| Crystal | Space group | Functional | E(lowest non-altermagnetic order) − E(lowest altermagnetic order) [meV per magnetic atom] |
|---|---|---|---|
| orthorhombic RuBiO<sub>4</sub> | No. 60 | r²SCAN | -43.1 |
| tetragonal Ni<sub>2</sub>CdO<sub>4</sub> | No. 141 | r2SCAN+U | -2.0 |